DFT results

gas-phase reaction Te(NEtMe)2 → TeH(NEtMe) + MeN=CHMe
functional: ωB97M-V//PBE0-D3(BJ)
remark: not checked against measurements; unsure, as CCSD(T) disagrees
single-step enthalpy barrier at 298 K: 209.5 kJ/mol
ΔG‡ (298 K, 1 bar), one step: 208 kJ/mol
ΔG‡ (500 K, 1 bar), one step: 207 kJ/mol
ΔG‡ (700 K, 1 bar), one step: 206 kJ/mol

ZrCl4 precursor or reactant on an unpassivated β-Ga2O3(010) surface, intact molecule, surface coverage 0.73 nm^-2
functional: ωB97M-V//r2SCAN+rVV10
remark: not checked against measurements; the surface is metastable, as it has a lower form; at best metastable, as a reacted form is lower in r2SCAN+rVV10; a bond of the surface opens
binding energy to the surface (negative if bound): -4.01 eV

H2 on Ru(0001) with 9.8 preadsorbed CO per nm², surface cell area 1.02 nm²
functional: r2SCAN+rVV10//rev-vdW-DF2
remark: the same calculation in rev-vdW-DF2 missed its lab check on clean surfaces
ΔE_ads (negative for stable adsorption): -0.49 eV

reaction Ru(acac)(CO)* → Ru(acac)* + CO* on Al-terminated RuAl(100), acac: acetylacetonate
functional: harmonic transition-state theory on optB88-vdW//rev-vdW-DF2
remark: the same calculation in rev-vdW-DF2 missed its lab check on barriers; the saddle has no imaginary mode on a rigid slab; the barrier may be too low, as DFT didn't follow the whole path
log10 of the forward rate constant in s⁻¹ at 200 °C: -12.6
log10 of the forward rate constant in s⁻¹ at 300 °C: -8.2
log10 of the forward rate constant in s⁻¹ at 400 °C: -5.2
log10 of the reverse reaction rate per site in s⁻¹ at unit coverages and 300 °C: 2.2

α-AlF3(01-12) with a single AlF3 ad-unit, reaction AlBr3* → AlBr3(g) at the added Al atom (originally bonded to 5 F), 1.92 nm² surface cell
functional: r2SCAN+rVV10
remark: not checked against measurements; a state may be metastable
E_des of the etch product: 2.81 eV

splitting of W(OH)F4* into WF4* and OH* on the tetragonal WSi2(112) surface with silicon as the outermost layer
functional: harmonic transition-state theory on RPBE//rev-vdW-DF2
log10 of the forward rate constant in s⁻¹ at 200 °C: 12.3
log10 of the forward rate constant in s⁻¹ at 300 °C: 12.5
log10 of the forward rate constant in s⁻¹ at 400 °C: 12.6
log10 of the reverse reaction rate per site in s⁻¹ at unit coverages and 300 °C: 6.6

interstitial O in a stack of orthorhombic Hf0.5Zr0.5O2 between TiN(111) electrodes, 6.7 Å from the electrode's outer plane at interface 1, in the orthorhombic Hf0.5Zr0.5O2, 6.3×10¹³ per cm²
functional: r²SCAN
remark: one site in one model; the defect moves or rebonds away from this site
Bader electrons gained by the electrode from the defect: -0.56
oxygen Bader charge: -1.35 e
shortest bond distance from the O atom, to a neighboring Zr: 2.05 angstrom

a-InGaZnO4, O atom (bonded to 1 In and 3 Zn at 1.90 to 2.18 Å), quenched sample no. 8, free of defects
functional: LAK on r2SCAN geometries
remark: such values missed their lab check; a learned potential made the glass
¹⁷O C_Q: 0.57 MHz

gaseous In(C5Me5), name: (pentamethylcyclopentadienyl)indium
functional: binary-encounter-Bethe (BEB) theory on Hartree-Fock orbitals with an ωB97M-V threshold
remark: not checked against measurements
total electron-impact ionization cross section Q_ion(8 eV): 0.368 Å²
total electron-impact ionization cross section Q_ion(10 eV): 2.12 Å²
total electron-impact ionization cross section Q_ion(12 eV): 3.68 Å²
total electron-impact ionization cross section Q_ion(15 eV): 6.12 Å²
total electron-impact ionization cross section Q_ion(20 eV): 12.0 Å²
total electron-impact ionization cross section Q_ion(30 eV): 20.5 Å²

amorphous Al2O3 film surface with an areal OH density of 7.2/nm², reaction C2H5* + H2 → C2H6 + H* at a full inhibitor layer of iodoethane (bound by EtI + H* → C2H5* + HI; 4.5 per nm²), 10 Pa gas pressure, 1.11 nm² cell
functional: transition-state theory on r2SCAN+rVV10
remark: this method missed its lab check on layers' densities and losses; one patch of a glass that a learned potential made; the slab has a lower form; with estimated vibrations
log10 of the prefactor of the reaction from the adsorbed state in s⁻¹ at 250 °C: 10.0
log10 of the first-order rate constant for reaction of the adsorbed species, in s⁻¹, at 250 °C: -25.0

dititanium nitride [P42/mnm, No. 136], C at a vacancy trap on the N sublattice
functional: r2SCAN+rVV10 on rescaled r2SCAN geometries
remark: not checked against measurements; the lowest interstitial has a host atom off its site, which may take a high barrier to reach; in the undisturbed crystal it would dissolve less, bind to vacancies much more strongly and perhaps move faster
log₁₀(N_vac/N_host) for a trapped C fraction of 0.5 at T = 100 °C: -26.8
log₁₀(N_vac/N_host) for a trapped C fraction of 0.5 at T = 400 °C: -14.6
log₁₀(N_vac/N_host) for a trapped C fraction of 0.5 at T = 800 °C: -8.9

lanthanum–scandium co-doped tetragonal Hf0.5Zr0.5O2 (P42/nmc), on 6.25% and 6.25% of cation sites respectively, with 3.12% of O sites vacant as compensation, cell and ions relaxed to zero stress, single Hf14Zr14La2Sc2O62 SQS cell
functional: GGA-PBEsol
remark: the same calculation in r2SCAN+rVV10 missed its lab check; the tetragonal cell is distorted, and is tetragonal only on average
average clamped static dielectric constant: 33.8
lowest principal static κ at fixed strain: 24.1
second-largest principal static permittivity at constant strain: 35.3
greatest principal value of the static relative permittivity tensor at zero strain change: 42.1

BN [F-43m], interstitial N, charge 0, spin 1/2, about D2 symmetry, nucleus: B with 4 N at 1.53 to 1.57 Å, 3.58 Å from the atom with the most spin, mean of 4 alike
functional: PBEsol on HSE06 geometries
isotropic ¹¹B hyperfine coupling constant: 7.39 MHz
¹¹B anisotropic hyperfine constant b (A∥ = a + 2b): 1.22 MHz
¹¹B quadrupolar coupling constant CQ: 0.19 MHz
site spin magnetisation (Voronoi-cell integration): 0.009 electrons

aqueous [Ba(NH3)(H2O)8]²⁺, capped square antiprismatic, singlet
functional: B3LYP-D4/C-PCM with no outer waters
harmonic wavenumber of the highest-frequency mode: 3852 cm-1

RhSn4 [I41/acd, No. 142], r2SCAN lattice parameters and atomic positions
functional: PBEsol + Boltzmann transport with a constant mean free path
remark: the same calculation in r2SCAN missed its lab check; a component's sign depends on the scattering that is assumed
ordinary RH at 295 K (H ∥ a, low-field limit, negative if electron-like): 2.74 ×10⁻¹⁰ m³/C
low-field ordinary Hall coefficient RH at 295 K for B ∥ c: 0.112 ×10⁻¹⁰ m³/C
orientation-averaged normal Hall coefficient at 295 K (low field, negative for n-type conduction): 1.86 ×10⁻¹⁰ m³/C

a-In2O3, In atom (bonded to 6 O; 3.99 Å from the defect) at interstitial H (charge -1; as a hydroxyl; nearest metals In at 2.6 Å, In at 2.7 Å, In at 2.8 Å, In at 2.9 Å and In at 3.0 Å)
functional: LAK on r2SCAN geometries
remark: such values missed their lab check, which had only other elements; a learned potential made the glass; metals trap two of the electrons, and in HSE06 such forms are almost never as stable as charge +1; includes a lasting rearrangement of the glass
C_Q (e²qQ/h) of ¹¹⁵In: -188 MHz

m-hafnium(IV) oxide, point defect Cu_Hf, charge 0, spin 1/2, about C1 symmetry, nucleus: Hf with 7 O at 2.06 to 2.16 Å, 2.06 Å from the atom with the most spin
functional: r2SCAN on HSE06 geometries
remark: hardly checked against measurements for such a metal; a lower, rearranged state exists; the isotropic part lacks core polarization
¹⁷⁷Hf isotropic hyperfine parameter a_iso: -23.7 MHz
axial hyperfine constant b of hafnium-177 with A∥ = a + 2b: 0.68 MHz

added oxygen atom in amorphous Ta36Si14N50, without quantum tunnelling, averaged across cells
functional: PBEsol + harmonic transition-state theory on rescaled r2SCAN geometries and vibrations
remark: not checked against measurements; one hop may have a higher saddle; the chain of hops may not join up in DFT; the glass itself settled at a site, which makes this unsure; a cell of the glass isn't fully settled; leaves out a cell with no converged saddle; for H in metallic glasses such barriers are mostly above the measured ones; a learned potential made the glass; may be off by several orders of magnitude
decimal logarithm of diffusivity D in m²·s⁻¹ at T = 25 °C: -50.2
decimal logarithm of diffusivity D in m²·s⁻¹ at T = 100 °C: -41.5
decimal logarithm of diffusivity D in m²·s⁻¹ at T = 400 °C: -25.9

non-crystalline In–Ga–Zn oxide with [In]:[Ga]:[Zn] = 1:1:4, O atom (bonded to 1 In and 2 Zn; 2.98 Å from the defect) at interstitial H (charge -1; as a hydroxyl; nearest metals Zn at 2.5 Å, Zn at 2.5 Å, Zn at 2.5 Å, Zn at 2.6 Å and Zn at 3.1 Å)
functional: r²SCAN
remark: not checked against measurements; a learned potential made the glass; metals trap two of the electrons, and in HSE06 such forms are almost never as stable as charge +1; without the cell's charged background, about 0.2 eV higher per unit of positive charge; with the core hole its sign may differ
O 1s binding energy shift in the initial-state approximation, relative to the O mean in the pristine film: -0.66 eV
initial-state ΔBE(O 1s) vs. the same atom without the defect: -0.04 eV

monoclinic zirconium(IV) oxide [P21/c, No. 14], F_O–H_i center, charge +1, spin 1/2, on the O site with 3 Zr at a mean 2.09 Å, about C1 symmetry, nucleus: F with 3 Zr at 2.21 to 2.29 Å, 1 H at 2.31 Å and 1 O at 2.49 Å, part of the defect, 2.23 Å from the atom with the most spin
functional: PBEsol on HSE06 geometries
remark: this charge is never the stable one
site spin magnetisation (Voronoi-cell integration): 0.008 electrons

CH3CH(CH3)NH(ads) → CH3CH(CH3)N(ads) + H(ads) on Al-terminated θ-phase CuAl2(001)
functional: RPBE//rev-vdW-DF2
remark: not checked against measurements
reaction energy E_rxn, non-interacting separate adsorbates: -0.12 eV

non-crystalline In–Ga–Zn oxide with [In]:[Ga]:[Zn] = 2:2:1, O atom (bonded to 2 In and 1 Zn at 1.97 to 2.15 Å), quenched sample no. 5, free of defects
functional: LAK on r2SCAN geometries
remark: such values missed their lab check; a learned potential made the glass
¹⁷O C_Q: 5.27 MHz

clean C54-TiSi2(001), surface Ti atom (bonded to 8 Si, and to C of the adsorbate; 0.1 Å below the adsorbate-free surface's top heavy atom) beside reacted GaMe3 (split into C2H6Ga (on Si and Ti) and CH3 (on Si and Ti)), 0.64 nm⁻² coverage
functional: r2SCAN ΔSCF on r2SCAN+rVV10 geometries
remark: its lab check passed, but had no case like this; the thin slab distorts; the surface is metastable, as it has a lower form; its calibration, in a metal, may not carry over; other products may be lower
Ti 2p3/2 core-electron binding energy (CEBE) from EF on a scale anchored to one measured line: 453.68 eV

wurtzite Al0.75Sc0.25N with O on 6.25% of the anion sites and compensating vacancies on 2.08% of the cation sites, (0001) film at +2% biaxial strain, one quasi-random Al35Sc12N45O3 cell
functional: DFT-LDA
remark: not checked against measurements
ε⊥(0) relative to c at fixed strain: 9.49
ε∥(0) for E ∥ c at fixed strain: 13.27

gaseous Se(NMe2)(OH), name: (dimethylamido)(hydroxo)selenium
functional: ωB97M-V//ωB97X-D3(BJ)
remark: not checked against measurements
first vertical ionization energy: 8.67 eV
ionization energy (adiabatic): 7.76 eV
AEA: 0.21 eV
VDE of the anion: 2.00 eV

PdBe12 [I4/mmm, No. 139], r2SCAN lattice parameters and atomic positions
functional: GGA-PBEsol
mean Fermi velocity vF: 6.30 ×10⁵ m/s

the gas-phase reaction BiH2(CF3) → BiH + CHF3
functional: transition-state theory on ωB97M(2)//PBE0-D3(BJ)
remark: not checked against measurements; the products need a change of spin
log10 of the first-order rate coefficient at the high-pressure limit, in s⁻¹, at 200 °C: -5.0
log10 of the first-order rate coefficient at the high-pressure limit, in s⁻¹, at 300 °C: -1.8
log10 of the first-order rate coefficient at the high-pressure limit, in s⁻¹, at 400 °C: 0.5

non-crystalline In–Ga–Zn oxide with [In]:[Ga]:[Zn] = 1:1:2, In atom (bonded to 6 O; 3.74 Å from the defect) at an O vacancy (charge +2; the missing O was bonded to 1 In, 1 Ga and 2 Zn; nearest metals Zn at 2.4 Å, Zn at 2.4 Å, Ga at 2.6 Å, Zn at 3.3 Å and Ga at 3.4 Å)
functional: r²SCAN
remark: such values missed their lab check, which had only other elements; a learned potential made the glass; includes a lasting rearrangement of the glass
C_Q (e²qQ/h) of ¹¹⁵In: 242 MHz
ηQ: 0.74

orthorhombic antipolar Hf0.5Zr0.5O2 (space group No. 61, Pbca) containing titanium on 6.25% of its cation sites, in-plane lattice fixed to the polar phase's (001) plane at +2% biaxial strain, most stable orientation of this phase, one Hf15Zr15Ti2O64 special quasirandom structure
functional: DFT-LDA
remark: not checked against measurements
relative energy (polar Pca2_1 film = 0): -20.1 meV per formula unit

t-Hf0.5Zr0.5O2:Yb (P42/nmc) with 6.25% Yb on the cation sublattice and 1.56% charge-compensating V_O on the O sublattice, cell and ions relaxed to zero stress, single Hf15Zr15Yb2O63 SQS cell
functional: r²SCAN
remark: the same calculation in r2SCAN+rVV10 missed its lab check
average clamped static dielectric constant: 58.7
lowest principal static κ at fixed strain: 20.1
second-largest principal static permittivity at constant strain: 65.4
greatest principal value of the static relative permittivity tensor at zero strain change: 90.6

molybdenum [Im-3m, No. 229], freestanding 0.6-nm-diameter nanowire oriented along the [110] direction, longitudinal transport at 300 K, 8 atoms per period
functional: RPBE on rescaled r2SCAN geometries
remark: not checked against measurements; functionals differ widely on its moments; the k-mesh may miscount a channel
conductance in the ballistic limit (Fermi energy shifted by -0.2 eV): 3.80 G₀
conductance in the ballistic limit (Fermi energy shifted by -0.1 eV): 3.74 G₀
conductance in the ballistic limit (Fermi energy shifted by +0.1 eV): 2.62 G₀
conductance in the ballistic limit (Fermi energy shifted by +0.2 eV): 1.63 G₀

Si–O bond-breaking reaction of Si(OH)3-OGa(OH)2(H2O) (a molecular model of gallium silicate) with HF and H3O⁺ acting together in water, reactants plus 3 explicit H2O, preformed etchant complex conc. 1 M, associative mechanism
functional: ωB97M-V/SMD//B3LYP-D4
remark: this method missed its lab check; includes the metal's uptake of water; the metal may hold too few waters; forms with a further bridge, which can be much lower, were left out
Gibbs free energy of the reactant complex relative to the separated reactants at 25 °C: -21.4 kJ/mol
Gibbs energy of activation for TS1 measured from the separated reactants (Si-F formation and H transfer, 25 °C): 30.6 kJ/mol
ΔG for forming the first intermediate, an adduct, from the separate reactants at 25 °C: 20.5 kJ/mol
free energy of the second transition state (2 hydrogen transfers) with respect to the isolated reactants at 25 °C: 20.8 kJ/mol
ΔG of the second intermediate vs. separated reactants (adduct, 25 °C): -0.4 kJ/mol
G(TS3, 2 H transfers) − ΣG(isolated reactants) at 25 °C: 16.8 kJ/mol